First-principles data

We ran PBEsol ΔSCF on r2SCAN geometries on a native aluminum interstitial (Al_i) in α-alumina (charge -1, atom: Al with 3 O at 1.90 to 1.92 Å and 2 Al at 2.23 to 2.30 Å, part of the defect) (remark: such values missed their lab check, which had only other elements) and found that its core-level Al 2p binding-energy shift (relative to the perfect crystal) is -4.06 eV.